DFT results

crystal & space group & case & functional & remark & result \\
\hline
(111) face of iridium with one silver atom incorporated substitutionally in its first atomic layer & - & - & rev-vdW-DF2 & this method missed its lab check on pure metals & Ag-for-Ir substitution energy vs. solid silver and iridium 0.14 eV; segregation energy E_seg with respect to the same type of site at a depth of 4.4 Å (negative if this site is favoured) -1.39 eV \\
N at the coincidence interface of Ru(0001) with Ta-terminated WC-type TaN(0001) & - & one solute atom per 1.01 nm², matched at 16:13 surface cells, rotated by 13.9°, TaN strained by 2.2% and 2.2% & RPBE & the same calculation in r2SCAN missed its lab check; an idealized interface, with no sites tried inside the TaN; the conductor would break within itself first & solute-induced change in the work of separation per solute atom in the Rice-Wang model, solute on the TaN side after fracture (negative = embrittling) -1.83 eV \\
Si & - & Zn at a substitutional site paired with a Fe interstitial, charge -1, spin 3/2, about C3v symmetry, nucleus: Si with 4 Si at 2.34 to 2.39 Å and 1 Fe at 2.46 Å, 2.46 Å from the atom with the most spin, mean of 3 alike & HSE06 & the isotropic part lacks core polarization & ²⁹Si principal hyperfine coupling constant (smallest in magnitude) -1.04 MHz; median-magnitude eigenvalue of A(²⁹Si) -3.87 MHz; ²⁹Si HF tensor principal value A_ii (largest in magnitude) -4.24 MHz \\
initially bare GaAs(110), after adsorbing 8.9 Cl per nm² & - & removal of one surface atom as AsCl3(g), 1.35 nm² cell & r2SCAN+rVV10 & not checked against measurements; a rebuilt layer, which a real surface needn't reach; an upper bound & minimum removal energy over the sites sampled, any ligands coming from the surface 3.43 eV \\
polar orthorhombic (Pca21) ZrO2 with Sn on 6.25% of the cation sites & - & stress-free, one quasi-random Zr30Sn2O64 cell, single domain, axis 1 the long one and 3 along the polarization as counted from fluorite & HSE06 & not checked against measurements & elastic constant C44 88 GPa; elastic constant C55 70 GPa; elastic constant C66 115 GPa \\
a free-standing (100) film of 6 cation layers cut from polar orthorhombic (Pca21) Hf0.5Zr0.5O2 & - & polar axis c, Hf and Zr in alternate planes, with 2 NH3 taken up on each face per 26 Å² cell & r2SCAN+rVV10 & not checked against measurements & bulk-referenced out-of-plane strain between cation planes 1 and 2 (labeled from the face with positive bound polarization charge) 2.4 %; bulk-referenced out-of-plane strain between cation planes 2 and 3 (labeled from the face with positive bound polarization charge) 0.8 %; bulk-referenced out-of-plane strain between cation planes 3 and 4 (labeled from the face with positive bound polarization charge) 0.4 %; bulk-referenced out-of-plane strain between cation planes 4 and 5 (labeled from the face with positive bound polarization charge) 0.4 %; bulk-referenced out-of-plane strain between cation planes 5 and 6 (labeled from the face with positive bound polarization charge) 0.6 % \\
pristine (111) facet of Cu & - & ordered monolayer of the phosphonic acid C6H7O3P (R-PO(OH)2 → RPO3H* + ½ H2, R = phenyl), 3.64 molecules per square nanometre, with 1 in the computational cell & BEEF-vdW on rev-vdW-DF2 geometries & not checked against measurements & reaction energy per molecule relative to the uncoated surface and gas-phase molecules (negative = favorable) -1.07 eV; work function of the surface without the monolayer 4.99 eV \\
amorphous mixed oxide of indium, gallium and zinc in the atomic proportions 4:1:1 & - & In atom (bonded to 5 O; to 6 O without the defect; 2.56 Å from the defect) at an O vacancy holding one H (charge -1; as H on metal; the missing O was bonded to 3 In and 1 Ga; nearest metals In at 2.2 Å, In at 2.2 Å, Ga at 2.6 Å, In at 2.9 Å and In at 3.0 Å) & r2SCAN & such values missed their lab check, which had only other elements; a learned potential made the glass; metals trap two of the electrons, and in HSE06 such forms are almost never as stable as charge +1; includes a lasting rearrangement of the glass; the sign means little, as η is near 1 & ¹¹⁵In quadrupolar coupling constant C_Q -185 MHz; electric-field-gradient (EFG) asymmetry η 0.91 \\
B2 IrAl & No. 221 & - & r2SCAN + SOC + Boltzmann transport & the same calculation in r2SCAN missed its lab check & resistivity due to electron-phonon scattering at 295 K 4.37 μΩ-cm; resistivity due to electron-phonon scattering at 373 K 5.72 μΩ-cm; resistivity due to electron-phonon scattering at 673 K 10.4 μΩ-cm \\
wurtzite Al0.67Sc0.33N with Ga on 16.7% of the cation sites & - & (0001) film at +1% biaxial strain, one quasi-random Al24Sc16Ga8N48 cell, uniform polarization reversal through the layered hexagonal structure & PBEsol & not checked against measurements & ferroelectric switching barrier 172.2 meV per formula unit; energy of the polarization-reversed state with respect to the starting state, for a fixed dopant arrangement 2.3 meV per formula unit \\
amorphous mixed oxide of indium, gallium and zinc in the atomic proportions 1:3:6 & - & O atom (bonded to 1 Ga and 3 Zn at 1.87 to 2.00 Å), defect-free quenched configuration #3 & r2SCAN & such values missed their lab check; a learned potential made the glass & C_Q(¹⁷O) 1.40 MHz; electric-field-gradient (EFG) asymmetry η 0.16 \\
amorphous form of Ga2O3 & - & Ga atom (bonded to 4 O; 3.47 Å from the defect) at an O vacancy (charge 0; the missing O was bonded to 3 Ga; nearest metals Ga at 1.1 Å, Ga at 1.7 Å, Ga at 2.6 Å, Ga at 3.1 Å and Ga at 3.5 Å) & LAK on r2SCAN geometries & such values missed their lab check; a learned potential made the glass & C_Q (e²qQ/h) of ⁷¹Ga 23.2 MHz \\